{"compound": "amorphous multicomponent oxide with In, Ga and Zn cations in a mole ratio of 5:1:6", "system": "O atom (neighbours In at 2.09 Å (which has 5 O), In at 2.15 Å (6 O), In at 2.36 Å (5 O), In at 2.41 Å (5 O); 3.05 Å from the defect) at an O vacancy (charge +1; the missing O was bonded to 2 In and 2 Zn; nearest metals In at 2.0 Å, Zn at 2.0 Å, In at 2.5 Å, Zn at 2.7 Å and Zn at 3.1 Å)", "method": "r2SCAN", "remark": "not checked against measurements; a learned potential made the glass; it may ionize in a larger cell; this form is never the stable one in HSE06", "¹⁷O Fermi contact term [MHz]": -90.0, "principal ¹⁷O hyperfine coupling constant of smallest magnitude [MHz]": -83.0, "principal ¹⁷O HFCC (middle in magnitude) [MHz]": -84.0, "¹⁷O hyperfine principal value (largest in magnitude) [MHz]": -103}